- ClHSZr [R3m, rhombohedral]: HSE06 calculated smallest direct band-gap energy E_g,dir 3.09 eV, calculated band-gap energy (incl. SOC) 2.94 eV
- Li2EuYF8 [I-4]: HSE06 calculated smallest direct band-gap energy E_g,dir 5.43 eV
- GaLaO4Rb2 [I-4, tetragonal]: HSE06 calculated smallest direct band-gap energy E_g,dir 4.65 eV, calculated band-gap energy (incl. SOC) 4.47 eV
- Cl6GaRb2Y [R-3, rhombohedral]: HSE06 calculated smallest direct band-gap energy E_g,dir 4.42 eV, calculated band-gap energy (incl. SOC) 4.42 eV
- K2O6OsRb3 [C2/m, monoclinic]: r2SCAN calculated smallest direct band-gap energy E_g,dir 0.18 eV, calculated band-gap energy (incl. SOC) 0.16 eV
- O6PuRa2Sn [Fm-3m, cubic]: HSE06 calculated smallest direct band-gap energy E_g,dir 3.36 eV
- C2H3N3S [P2_1/c, monoclinic]: HSE06 calculated smallest direct band-gap energy E_g,dir 4.55 eV, calculated band-gap energy (incl. SOC) 4.54 eV
- CdFH [Fmmm, orthorhombic]: HSE06 calculated smallest direct band-gap energy E_g,dir 0.96 eV, calculated band-gap energy (incl. SOC) 0.96 eV
- Ag2O6TeZr [R-3, rhombohedral]: HSE06 calculated smallest direct band-gap energy E_g,dir 3.55 eV, calculated band-gap energy (incl. SOC) 3.41 eV, calculated lowest direct bandgap including spin-orbit interaction 3.48 eV
- GaNb3O9 [Pmc2_1, orthorhombic]: HSE06 calculated smallest direct band-gap energy E_g,dir 4.07 eV, calculated band-gap energy (incl. SOC) 4.05 eV
- C18H13Br [P-1, triclinic]: r²SCAN+rVV10 calculated smallest direct band-gap energy E_g,dir 3.44 eV
- scheelite CsO4Ru: r2SCAN calculated smallest direct band-gap energy E_g,dir 0.24 eV